Calculated properties

formula, system, method, remark, isotropic ⁶⁷Zn hyperfine coupling constant [MHz], ⁶⁷Zn hyperfine principal value (smallest in magnitude) [MHz], intermediate-magnitude ⁶⁷Zn A-tensor principal component [MHz], zinc-67 principal hyperfine parameter A of largest magnitude [MHz]
am-InGaZnO₄, "Zn atom (neighbours O at 1.99, 2.00 and 2.00 Å; nearest metal Zn at 2.70 Å; 1.91 Å from the defect) with the most spin in its sphere at an O vacancy holding one H (charge 0; as H on metal; the missing O was bonded to 1 Ga and 3 Zn; nearest metals Zn at 1.7 Å, Zn at 1.9 Å, Ga at 2.1 Å, Zn at 2.2 Å and In at 3.4 Å)", HSE06 on r2SCAN geometries, not checked against measurements; a learned potential made the glass; it may ionize in a larger cell; the isotropic part lacks core polarization; this form is never the stable one in HSE06, 384, 374, 375, 404